DFT results

| Compound | Method | Remark | Level spacing ΔE (ground to next level) [meV] |
|---|---|---|---|
| InP:Mg ([Mg] = 5×10¹⁶ cm⁻³, ε = +0.6%) | VASP (PBEsol) | the next with an even envelope | 21.3 |
| GaP:Mg ([Mg] = 5×10¹⁶ cm⁻³, ε = +0.6%) | VASP (PBEsol) | the next with an even envelope | 31.2 |
| +0.45%-strained GaAs with germanium doping of 1×10¹³ cm⁻³ | effective-mass theory with HSE06 parameters and dopant level | the next with an even envelope | 19.2 |
| +0.6%-strained InP with cadmium doping of 1×10¹³ cm⁻³ | effective-mass theory with HSE06 parameters and dopant level | the next with an even envelope | 29.0 |
| Zn-doped GaP (1×10¹⁵ cm⁻³) under +0.5% strain | VASP (r²SCAN) | the next with an even envelope | 29.0 |
| Si doped with Al at 1×10¹⁷ cm⁻³ under +0.6% strain | effective-mass theory with HSE06 parameters and dopant level | the next with an even envelope | 30.8 |
| strained Si:Ga ([Ga] = 1×10¹⁶ cm⁻³, ε = +0.6%) | VASP (r²SCAN) | the next with an even envelope | 30.4 |
| Si doped with 5.7×10¹⁴ cm⁻³ As under +0.08% strain | effective-mass theory with HSE06 parameters and dopant level | the next with an even envelope | 6.60 |